{"compound": "B at the Σ5 (210)[001] symmetric tilt grain boundary in fcc Ir", "system": "most stable site, one solute atom per 0.83 nm²", "method": "r2SCAN", "shortest B-Ir distance from the solute [Å]": 2.09, "Bader charge of the B solute [e]": 0.35, "Voronoi volume of the B solute [Å³]": 10.5}